[ωB97M-V//ωB97X-D3(BJ)] ion-pair production in the gas phase (e + CH3 → CH2⁺ + H⁻ + e) (remark: not checked against measurements): thermochemical threshold energy at 0 K = 14.22 eV
[scalar-relativistic ωB97M-V] two-atom system of uncharged Ti and Y in free space, most stable electronic state found within the spin-unrestricted approach (remark: unlike r2SCAN's): net number of unpaired spins (0.3 Å apart) = 1, net number of unpaired spins (1.4 Å apart) = 1, net number of unpaired spins (2 Å apart) = 1, net number of unpaired spins (2.2 Å apart) = 1
[HSE06 on r²SCAN geometries] 3C-SiC crystal (F-43m) with 3.0×10²¹ antimony atoms per cubic centimeter incorporated on 6.25% of its carbon sites, neutral dopants on a regular lattice, r2SCAN cell of the dopant-free crystal, SOC off (remark: this method missed its lab check): optical effective mass of the electrons = 0.377 m_e, unscreened plasma energy = 3.32 eV
[r²SCAN] amorphous InZnO_x (In/Zn = 1/5), Zn atom (bonded to 4 O; 3.48 Å from the defect) at interstitial H (charge -1; as H on metal; nearest metals Zn at 1.7 Å, Zn at 1.9 Å, Zn at 2.3 Å, Zn at 2.6 Å and Zn at 3.1 Å) (remark: not checked against measurements; a learned potential made the glass; usually not the lowest form at this charge; without the cell's charged background, about 0.2 eV higher per unit of positive charge; with the core hole its sign may differ): initial-state Zn 1s binding-energy shift (relative to its element's mean in the defect-free film) = 0.23 eV, initial-state Zn 1s binding-energy shift (relative to the same atom without the defect) = 0.07 eV
[r²SCAN] Si, hydrogen-carbon pair (H_i–C_Si), in the q = -1 charge state (remark: such values missed their lab check; one k-point can split like atoms by about 0.3 eV; the frozen core may make Si's shifts 10 to 20% too large): initial-state Si 2p binding-energy shift from the perfect crystal (mean over 3 atoms 2.1 Å from the defect's centre) = 0.18 eV, initial-state Si 2p binding-energy shift from the perfect crystal (one atom 2.6 Å from the defect's centre) = -1.06 eV, initial-state Si 2p binding-energy shift from the perfect crystal (mean over 4 atoms 3.7 Å from the defect's centre) = -0.14 eV, initial-state Si 2p binding-energy shift from the perfect crystal (mean over 3 atoms 3.9 Å from the defect's centre, the lower in value of 2 sorts there) = -0.44 eV, initial-state Si 2p binding-energy shift from the perfect crystal (mean over 3 atoms 3.9 Å from the defect's centre, the higher in value of 2 sorts there) = -0.31 eV, initial-state Si 2p binding-energy shift from the perfect crystal (one atom 5.9 Å from the defect's centre) = -0.33 eV
[HSE06 on r²SCAN geometries] amorphous In-Ga-Zn oxide (In:Ga:Zn = 10:1:1), Ga atom (bonded to 4 O at 1.81 to 1.88 Å), defect-free, quenched sample 1 (remark: such values missed their lab check; a learned potential made the glass; the sign means little, as η is near 1): quadrupole coupling C_Q of ⁷¹Ga = 15.5 MHz
[ωB97M-V//ωB97X-D3(BJ)] gaseous ZrF3Cl, name: chlorotrifluorozirconium: Cl 3p share of the orbital emptied by vertical ionization = 91 %, Zr 4d share of the orbital emptied by vertical ionization = 4 %, root-mean-square radius of the orbital emptied by vertical ionization = 1.3 Å
[HSE06 on r²SCAN geometries] amorphous InGaZnO4 (cooled at 3 K/ps), Ga atom (bonded to 4 O at 1.82 to 1.94 Å), defect-free, quenched sample 1 (remark: such values missed their lab check; a learned potential made the glass): quadrupole coupling C_Q of ⁷¹Ga = 20.1 MHz